Computed values

| compound | space group | theory | theoretical minimum direct band gap [eV] |
|---|---|---|---|
| tetragonal ZnMgLi2As2 | P-4m2, #115 | r²SCAN | 1.548 |
| zinc-blende BeS | F-43m | r²SCAN | 6.250 |